Computed values

| Formula | Case | Method | Electron effective mass m* [mₑ] | measured |
|---|---|---|---|---|
| 8H-ZnS | +1.6% (0001) biaxial strain, out-of-plane dimension fixed | r²SCAN | 0.19 | unstrained ZnS (hexagonal (C6v)): electron mass = 0.28 m_e (single crystal) |